Calculated properties

L21 SnCuRh₂ was studied in DFT (PBEsol), where its bulk modulus K equals 205 GPa.

GaAl2P2Sb (space group I-4m2) (+3% biaxial strain in the (001) plane) was studied in HSE06 hybrid DFT, where its theoretical smallest valence-to-conduction band gap at the same k-point equals 1.652 eV.

orthorhombic Al₅GaP₆ (space group Pmm2) (on the lattice of GaAl5As6) was studied in r2SCAN meta-GGA, where its mean nearest-neighbor separation equals 2.456 angstrom and its P-site bond length averaged over the 4 nearest neighbours equals 2.457 angstrom.

trigonal AlRuW (space group P3₁12) was studied in SevenNet-l3i5 (machine-learned potential), where its mean atomic volume equals 14.9 Å3/atom.

Within HSE06 hybrid DFT, trigonal ScLiSe₂ (space group P3̄m1) (on the lattice of LiScS2) is found to have a theoretical VBM–CBM gap of 1.45 eV.

In experiments on unstrained GaN (adamantine), the band gap is 3.4 eV (300 K). Within r2SCAN meta-GGA, rhombohedral GaN (space group R3m) (+1.6% biaxial strain in the (0001) plane) is found to have a theoretical VBM–CBM gap of 2.00 eV.

Within HSE06 hybrid DFT, monoclinic La₆As₃P (space group Cm) (+1% uniaxial strain along [100]) is found to have a DOS within ~0.2 eV of EF of 0.478 states/eV per atom, an energy difference ΔE with respect to the unstrained lattice of 0.571 meV atom⁻¹ and a uniaxial stress σ (positive in tension) of 0.527 GPa.

Mg2CdZnTe2Se2 (space group Pmm2) was studied in r2SCAN+D3(BJ)-ATM, where its E_form equals -0.93 eV/atom.

Within r2SCAN+D3(BJ)-ATM, tetragonal GaAgGeSe₄ (space group I4̄) (+1.2% uniaxial strain along [100]) is found to have a mean atomic volume of 25.1 Å3/atom.

Within r2SCAN+D3(BJ), monoclinic AgAsCO (space group P2₁/m) (remark: without LO-TO splitting) is found to have an ω_max(Γ) of 1954 cm⁻¹.

tetragonal Mg₄CdS₄Se (space group I4̄m2) (-1.5% biaxial strain in the (110) plane) was studied in HSE06 hybrid DFT, where its theoretical VBM–CBM gap equals 3.61 eV.

Within LDA+SOC, monoclinic Ti₂SiGe (space group P2/m) (remark: doubtful: it includes the strain energy of another functional's geometry) is found to have an E_form of -0.57 eV/atom.

tetragonal GeSi₃ (space group P4̄m2) (at 1.5 GPa) was studied in HSE03, where its theoretical smallest valence-to-conduction band gap at the same k-point equals 1.054 eV.

Within PET-MAD-S 1.6 (machine-learned potential), rhombohedral GaIn₄P₅ (space group R3m) is found to have a Voigt–Reuss–Hill shear modulus of 32.90 GPa, a Young's modulus E in the Hill approximation of 84.73 GPa, an elastic modulus C11 of 116.1 GPa, an elastic modulus C12 of 44.23 GPa, an elastic modulus C13 of 36.91 GPa and an elastic modulus C33 of 131.2 GPa.

Measurements on unstrained SnS (orthorhombic, Pnma) find a band gap of 1.1 eV (approximate). α-SnS (space group Pnma) (+1.2% biaxial strain in the (010) plane) was studied in r2SCAN meta-GGA, where its theoretical VBM–CBM gap equals 1.19 eV.

Within Stillinger-Weber (force field), monoclinic CdZn₂HgSSe₃ (space group Cm) is found to have a mean atomic volume of 24.5 Å3/atom.